Calculated properties

At the r2SCAN+rVV10 level, MgCoMn2 [No. 216] (remark: not the ground state) shows a net magnetization of 2.2 μB/atom. At the LDA (VWN) level, ReO3-type FeF3 [No. 221] (up-up-down-down spin configuration) shows a net magnetization of 0.0 μB/atom.